Simulation summary

formula & case & theory & remark & ¹¹⁵In C_Q [MHz] \\
\hline
InGaZnO$_{4}$ in a low-density amorphous state at 5.24 g/cm³ & In atom (bonded to 4 O; 1.81 Å from the defect) at an O vacancy (charge +2; the missing O was bonded to 1 In, 1 Ga and 1 Zn; nearest metals In at 1.8 Å, Zn at 2.1 Å, Ga at 2.5 Å, Zn at 2.8 Å and Zn at 3.1 Å) & HSE06 on r²SCAN geometries & such values missed their lab check, which had only other elements; a learned potential made the glass; includes a lasting rearrangement of the glass & -157 \\